Computed values

pristine β-Si<sub>3</sub>N<sub>4</sub>(0001), surface N atom (bonded to 2 Si, and to C of the adsorbate; 0.3 Å below the adsorbate-free surface's top heavy atom) beside reacted dicobalt hexacarbonyl tert-butylacetylene (split into C12H9Co2O6 (on N and Si) and H (on N)), at a coverage of 0.67/nm²; HSE06 ΔSCF on r²SCAN+rVV10 geometries (remark: its lab check passed, but had no case like this; the surface is metastable, as it has a lower form; other products may be lower); N 1s BE (vs. E<sub>vac</sub> of the adsorbate-free surface, one-point calibration to experiment): 403.54 eV; N 1s binding energy shift relative to the substrate peak: 0.89 eV